1. InGaSb2 (P-4m2), 4 + 4 superlattice: DFT (r2SCAN) V/N 31.9 Å³ per atom
2. tetragonal BIn2LaPt2 (P4/mmm): hybrid DFT (HSE06) V/N 19.6 Å³ per atom